{"compound": "regular Si–O bond near the m-HfO2(001)/a-SiO2 interface", "system": "0.6 Å into the amorphous SiO2 from interface 1, total charge 0, reaction: Si-O + HCl → Si-Cl + H-O", "method": "r2SCAN+rVV10", "remark": "one path at one site in one model; the bonds that change differ from those named; an end point may not be fully relaxed; not checked against measurements", "energy of the initial state relative to the neutral site alone and HCl in the gas [eV]": -0.39, "energy of the transition state relative to the neutral site alone and HCl in the gas [eV]": 1.62, "energy of the final state relative to the neutral site alone and HCl in the gas [eV]": 0.94}